DFT (PBEsol) run on rhombohedral In1 N5 Sc4 in R-3m, #166 finished: hole mass (harmonic mean over directions) = 0.382 m_e
r2SCAN+D3(BJ) run on tetragonal Ba1 O6 Sr1 Ti2 in P4/mmm, #123, -1% (001) biaxial strain finished: hole mass (harmonic mean over directions) = 1.168 m_e, energy relative to the unstrained cell = 3.013 meV/atom, mean in-plane stress, positive in tension = -4.038 GPa
PBE+D3(BJ) run on trigonal Ba1 Na2 S2 in P-3m1, #164, at the lattice parameters of BaAg2S2 (remark: doubtful: the cell isn't fully relaxed) finished: hole mass (harmonic mean over directions) = 0.819 m_e
DFT (LDA) run on orthorhombic Al1 La1 O5 Zr1 in Amm2, #38, at p = 6 GPa finished: hole mass (harmonic mean over directions) = 4.408 m_e